Computed values

Task: estimate the HSE06 on r2SCAN+rVV10 geometries result for Y_Hf–V_O complex at the 180° (010) domain wall in orthorhombic Pca2_1 Hf<sub>0.5</sub>Zr<sub>0.5</sub>O<sub>2</sub> (with the tetragonal pattern kept and the polar layers in register, cations ordered in planes that alternate along c, charge +1, defect at (0, 0, 0) and (-0.25, -0.25, -0.25) of the non-polar parent's cell, 3-fold O site, one defect per 53 Å² of wall, wall moving with oxygen staying in its cation tetrahedron) (remark: not checked against measurements).
Answer: ΔE‡ for motion of the undefected domain wall, same area of wall 0.145 eV

Task: estimate the r2SCAN on r2SCAN+rVV10 geometries result for N_O at the head-to-tail 90° (011) DW in o-Hf<sub>0.5</sub>Zr<sub>0.5</sub>O<sub>2</sub> (Pca21) (a twin that exchanges b and c, by the operation (a,c,b), cations ordered in planes that alternate along a, charge -1, defect at (0.25, 0.75, 0.75) of the non-polar parent's cell, 3-fold O site, one defect per 75 Å² of wall, wall moving with oxygen staying in its cation tetrahedron) (remark: not checked against measurements).
Answer: ΔE‡ for motion of the undefected domain wall, same area of wall 0.054 eV

Task: estimate the r2SCAN+rVV10 result for the Al vacancy complexed with substitutional O on the N site at the 180° (21-30) domain wall in wurtzite AlN (an IDB* with a kink every 2½ cells, whose step moves those kinks, charge -2, defect at (0.333, 0.667, 0) and (0.333, 0.667, -0.5) of the non-polar parent's cell, one defect per 82 Å² of wall) (remark: not checked against measurements).
Answer: ΔE‡ for motion of the undefected domain wall, same area of wall 1.025 eV

Q: What does PBEsol on r2SCAN+rVV10 geometries give for La impurity replacing Hf at the 180° DW on (010) in the polar o-phase (Pca2_1) of HfO<sub>2</sub> (with the tetragonal pattern kept and the polar layers in register, at -1% biaxial strain across the polar axis, charge -1, defect at (0, 0, 0) of the non-polar parent's cell, one defect per 53 Å² of wall, wall moving with oxygen staying in its cation tetrahedron) (remark: not checked against measurements)?
A: The ΔE‡ for motion of the undefected domain wall, same area of wall is 0.182 eV.

Task: estimate the r2SCAN on r2SCAN+rVV10 geometries result for Nb in place of Ti at the head-to-tail 90° domain wall on (101) in tetragonal PbTiO3 (charge +1, defect at (0.5, 0.5, 0.5) of the non-polar parent's cell, one defect per 89 Å² of wall) (remark: not checked against measurements; a lower bound).
Answer: ΔE‡ for motion of the undefected domain wall, same area of wall 0.047 eV

Q: What does r2SCAN on r2SCAN+rVV10 geometries give for the Al_Hf–V_O complex at the head-to-tail 90° (011) domain wall in orthorhombic Pca21 HfO<sub>2</sub> (a twin that exchanges b and c, by the operation (a,c,b), charge +1, defect at (0, 0, 0) and (0.25, -0.25, -0.25) of the non-polar parent's cell, 3-fold O site, one defect per 74 Å² of wall, wall moving with oxygen staying in its cation tetrahedron) (remark: not checked against measurements)?
A: The ΔE‡ for motion of the undefected domain wall, same area of wall is 0.064 eV.

Task: estimate the r2SCAN on r2SCAN+rVV10 geometries result for a missing Ga atom at the 180° domain boundary on (10-10) in wurtzite-phase GaN (the zigzag inversion boundary IDB*, charge -3, one defect per 99 Å² of wall, wall moving held flat) (remark: not checked against measurements).
Answer: ΔE‡ for motion of the undefected domain wall, same area of wall 3.418 eV

Q: What does r2SCAN+rVV10 give for Al in place of Hf at the 180° domain wall on (110) in polar orthorhombic (Pca21) Hf0.5Zr0.5O2 (with the tetragonal pattern reversed and the polar layers in register, cations ordered in planes that alternate along c, charge -1, defect at (0, 0, 0) of the non-polar parent's cell, one defect per 74 Å² of wall, wall moving with oxygen crossing the cation plane) (remark: not checked against measurements; depends on the cell's width)?
A: The ΔE‡ for motion of the undefected domain wall, same area of wall is 0.245 eV.

Task: estimate the r2SCAN+rVV10 result for wurtzite AlN with Si replacing Al at the 180° domain wall on (21-30) (an IDB* with a kink every 2½ cells, whose step moves those kinks, charge +1, one defect per 82 Å² of wall) (remark: not checked against measurements).
Answer: ΔE‡ for motion of the undefected domain wall, same area of wall 1.025 eV

Q: What does LDA on r2SCAN+rVV10 geometries give for a proton bound to O at the 180° domain wall on (110) in polar orthorhombic (Pca21) HfO2 (with the tetragonal pattern reversed and the polar layers in register, charge +1, defect at (0.25, 0.75, 0.25) of the non-polar parent's cell, 3-fold O site, one defect per 73 Å² of wall, wall moving with oxygen crossing the cation plane) (remark: not checked against measurements; depends on the cell's width)?
A: The ΔE‡ for motion of the undefected domain wall, same area of wall is 0.271 eV.

Q: What does HSE06 on r2SCAN+rVV10 geometries give for wurtzite GaN with F replacing N at the 180° domain wall on (10-10) (the zigzag inversion boundary IDB*, charge +2, one defect per 99 Å² of wall, wall moving held flat) (remark: not checked against measurements)?
A: The ΔE‡ for motion of the undefected domain wall, same area of wall is 3.425 eV.

Q: What does r2SCAN on r2SCAN+rVV10 geometries give for H in place of O at the 180° domain wall on (21-30) in wurtzite ZnO (an IDB* with a kink every 2½ cells, whose step moves those kinks, charge +1, one defect per 89 Å² of wall) (remark: not checked against measurements)?
A: The ΔE‡ for motion of the undefected domain wall, same area of wall is 0.486 eV.

Task: estimate the PBEsol on r2SCAN+rVV10 geometries result for Si in place of Hf paired with a vacancy of O at the 180° domain wall on (010) in polar orthorhombic (Pca21) Hf0.5Zr0.5O2 (with the tetragonal pattern reversed and the polar layers in register, which is locally Pbca, cations ordered in planes that alternate along c, charge 0, defect at (0, 0, 0) and (0.25, -0.25, -0.25) of the non-polar parent's cell, 3-fold O site, one defect per 53 Å² of wall, wall moving with oxygen crossing the cation plane) (remark: not checked against measurements).
Answer: ΔE‡ for motion of the undefected domain wall, same area of wall 0.729 eV

Q: What does PBEsol on r2SCAN+rVV10 geometries give for La_Hf–V_O complex at the 180° (110) domain wall in orthorhombic Pca2_1 Hf<sub>0.5</sub>Zr<sub>0.5</sub>O<sub>2</sub> (with the tetragonal pattern reversed and the polar layers in register, cations ordered in planes that alternate along c, charge +1, defect at (0, 0, 0) and (0.25, -0.25, 0.25) of the non-polar parent's cell, 3-fold O site, one defect per 74 Å² of wall, wall moving with oxygen crossing the cation plane) (remark: not checked against measurements; depends on the cell's width)?
A: The ΔE‡ for motion of the undefected domain wall, same area of wall is 0.256 eV.

Task: estimate the r2SCAN on r2SCAN+rVV10 geometries result for wurtzite AlN with Hf replacing Al at the 180° domain wall on (21-30) (an IDB* with a kink every 2½ cells, whose step moves those kinks, charge +1, one defect per 82 Å² of wall) (remark: not checked against measurements).
Answer: ΔE‡ for motion of the undefected domain wall, same area of wall 1.027 eV

Q: What does PBEsol on r2SCAN+rVV10 geometries give for (Sc_Ga, V_N) defect pair at the 180° domain wall parallel to (10-10) in hexagonal wurtzite GaN (the zigzag inversion boundary IDB*, charge +1, defect at (0.333, 0.667, 0) and (0.333, 0.667, -0.5) of the non-polar parent's cell, one defect per 99 Å² of wall, wall moving held flat) (remark: not checked against measurements)?
A: The ΔE‡ for motion of the undefected domain wall, same area of wall is 3.305 eV.

Q: What does r2SCAN+rVV10 give for a vacancy of O at the 180° domain wall on (010) in polar orthorhombic (Pca21) Hf0.5Zr0.5O2 (with the tetragonal pattern reversed and the polar layers in register, which is locally Pbca, cations ordered in planes that alternate along c, charge +2, defect at (0.25, 0.25, 0.25) of the non-polar parent's cell, 4-fold O site, one defect per 53 Å² of wall, wall moving with oxygen crossing the cation plane) (remark: not checked against measurements)?
A: The ΔE‡ for motion of the undefected domain wall, same area of wall is 0.743 eV.

Q: What does HSE06 on r2SCAN+rVV10 geometries give for (Mg_Al, V_N) defect pair at the 180° domain wall parallel to (10-10) in hexagonal wurtzite AlN (the zigzag inversion boundary IDB*, charge +2, defect at (0.333, 0.667, 0) and (-0.333, 0.333, 0) of the non-polar parent's cell, one defect per 93 Å² of wall, wall moving held flat) (remark: not checked against measurements)?
A: The ΔE‡ for motion of the undefected domain wall, same area of wall is 3.071 eV.

Q: What does LDA on r2SCAN+rVV10 geometries give for F impurity replacing O at the 180° DW on (010) in the polar o-phase (Pca2_1) of Hf<sub>0.5</sub>Zr<sub>0.5</sub>O<sub>2</sub> (with the tetragonal pattern reversed and the polar layers in register, which is locally Pbca, cations ordered in planes that alternate along c, charge +1, defect at (0.25, 0.75, 0.25) of the non-polar parent's cell, 3-fold O site, one defect per 53 Å² of wall, wall moving with oxygen crossing the cation plane) (remark: not checked against measurements)?
A: The ΔE‡ for motion of the undefected domain wall, same area of wall is 0.766 eV.

Q: What does r2SCAN+rVV10 give for Y_Hf–V_O complex at the 180° (010) domain wall in orthorhombic Pca2_1 HfO<sub>2</sub> (with the tetragonal pattern reversed and the polar layers in register, which is locally Pbca, charge +1, defect at (0, 0, 0) and (-0.25, -0.25, 0.25) of the non-polar parent's cell, 3-fold O site, one defect per 53 Å² of wall, wall moving with oxygen crossing the cation plane) (remark: not checked against measurements)?
A: The ΔE‡ for motion of the undefected domain wall, same area of wall is 0.826 eV.

Task: estimate the PBEsol on r2SCAN+rVV10 geometries result for F in place of O at the 180° domain wall on (010) in polar orthorhombic (Pca21) HfO2 (with the tetragonal pattern kept and the polar layers in register, charge +1, defect at (0.25, 0.75, 0.25) of the non-polar parent's cell, 3-fold O site, one defect per 53 Å² of wall, wall moving with oxygen staying in its cation tetrahedron) (remark: not checked against measurements).
Answer: ΔE‡ for motion of the undefected domain wall, same area of wall 0.234 eV

Q: What does r2SCAN+rVV10 give for N impurity replacing O at the 180° DW on (100) in the polar o-phase (Pca2_1) of HfO<sub>2</sub> (with the tetragonal pattern reversed and the polar layers in register, charge -1, defect at (0.25, 0.25, 0.25) of the non-polar parent's cell, 4-fold O site, one defect per 51 Å² of wall, wall moving with oxygen crossing the cation plane) (remark: not checked against measurements)?
A: The ΔE‡ for motion of the undefected domain wall, same area of wall is 0.097 eV.

Task: estimate the LDA on r2SCAN+rVV10 geometries result for Y impurity replacing Zr at the 180° DW on (100) in the polar o-phase (Pca2_1) of ZrO<sub>2</sub> (with the tetragonal pattern reversed and the polar layers in register, charge -1, defect at (0, 0, 0) of the non-polar parent's cell, one defect per 51 Å² of wall, wall moving with oxygen crossing the cation plane) (remark: not checked against measurements).
Answer: ΔE‡ for motion of the undefected domain wall, same area of wall 0.103 eV

Q: What does LDA on r2SCAN+rVV10 geometries give for a missing Al atom at the 180° domain boundary on (11-20) in wurtzite-phase AlN (the armchair inversion boundary, charge -3, one defect per 107 Å² of wall, wall moving held flat) (remark: not checked against measurements)?
A: The ΔE‡ for motion of the undefected domain wall, same area of wall is 1.946 eV.

Q: What does LDA on r2SCAN+rVV10 geometries give for Mn in place of Ti paired with a vacancy of O at the 180° domain wall on (100) in tetragonal PbTiO3 (with a and b clamped to SrTiO3, charge 0, defect at (0.5, 0.5, 0.5) and (0.5, 0.5, 0) of the non-polar parent's cell, one defect per 65 Å² of wall, wall moving held flat) (remark: not checked against measurements; may not be converged with the cell's length)?
A: The ΔE‡ for motion of the undefected domain wall, same area of wall is 0.360 eV.

Task: estimate the PBEsol on r2SCAN+rVV10 geometries result for Sr in place of Hf paired with a vacancy of O at the 180° domain wall on (010) in polar orthorhombic (Pca21) HfO2 (with the tetragonal pattern reversed and the polar layers in register, which is locally Pbca, charge 0, defect at (0, 0, 0) and (0.25, -0.25, -0.25) of the non-polar parent's cell, 3-fold O site, one defect per 53 Å² of wall, wall moving with oxygen crossing the cation plane) (remark: not checked against measurements).
Answer: ΔE‡ for motion of the undefected domain wall, same area of wall 0.806 eV

Q: What does r2SCAN on r2SCAN+rVV10 geometries give for Gd in place of Hf paired with a vacancy of O at the 180° domain wall on (010) in polar orthorhombic (Pca21) HfO2 (with the tetragonal pattern reversed and the polar layers in register, which is locally Pbca, charge +1, defect at (0, 0, 0) and (0.25, -0.25, 0.25) of the non-polar parent's cell, 3-fold O site, one defect per 53 Å² of wall, wall moving with oxygen crossing the cation plane) (remark: not checked against measurements)?
A: The ΔE‡ for motion of the undefected domain wall, same area of wall is 0.856 eV.

Q: What does r2SCAN+rVV10 give for polar orthorhombic Pca2₁ HfO<sub>2</sub> with an O vacancy at the 180° domain wall on (010) (with the tetragonal pattern reversed and the polar layers in register, which is locally Pbca, charge +2, defect at (0.25, 0.75, 0.25) of the non-polar parent's cell, 3-fold O site, one defect per 106 Å² of wall, wall moving with oxygen crossing the cation plane) (remark: not checked against measurements)?
A: The ΔE‡ for motion of the undefected domain wall, same area of wall is 1.570 eV.

Task: estimate the LDA on r2SCAN+rVV10 geometries result for an O–H⁺ bonded proton at the (100)-plane 180° domain wall in Pca2₁ orthorhombic Hf<sub>0.5</sub>Zr<sub>0.5</sub>O<sub>2</sub> (with the tetragonal pattern kept and the polar layers in register, cations ordered in planes that alternate along c, charge +1, defect at (0.25, 0.75, 0.25) of the non-polar parent's cell, 3-fold O site, one defect per 51 Å² of wall, wall moving with oxygen staying in its cation tetrahedron) (remark: not checked against measurements; depends on the cell's width).
Answer: ΔE‡ for motion of the undefected domain wall, same area of wall 0.293 eV

Task: estimate the r2SCAN on r2SCAN+rVV10 geometries result for Al substituting for Ti at the 180° domain wall on (100) in tetragonal PbTiO<sub>3</sub> (with a and b clamped to SrTiO3, charge -1, defect at (0.5, 0.5, 0.5) of the non-polar parent's cell, one defect per 65 Å² of wall, wall moving held flat) (remark: not checked against measurements).
Answer: ΔE‡ for motion of the undefected domain wall, same area of wall 0.331 eV

Task: estimate the r2SCAN on r2SCAN+rVV10 geometries result for La_Zr–V_O complex at the 180° (010) domain wall in orthorhombic Pca2_1 ZrO<sub>2</sub> (with the tetragonal pattern kept and the polar layers in register, charge +1, defect at (0, 0, 0) and (0.25, -0.25, 0.25) of the non-polar parent's cell, 3-fold O site, one defect per 54 Å² of wall, wall moving with oxygen staying in its cation tetrahedron) (remark: not checked against measurements).
Answer: ΔE‡ for motion of the undefected domain wall, same area of wall 0.056 eV

Q: What does PBEsol on r2SCAN+rVV10 geometries give for polar orthorhombic Pca2₁ ZrO<sub>2</sub> with an O vacancy at the 180° domain wall on (100) (with the tetragonal pattern reversed and the polar layers in register, charge +2, defect at (0.25, 0.25, 0.25) of the non-polar parent's cell, 4-fold O site, one defect per 51 Å² of wall, wall moving with oxygen crossing the cation plane) (remark: not checked against measurements)?
A: The ΔE‡ for motion of the undefected domain wall, same area of wall is 0.086 eV.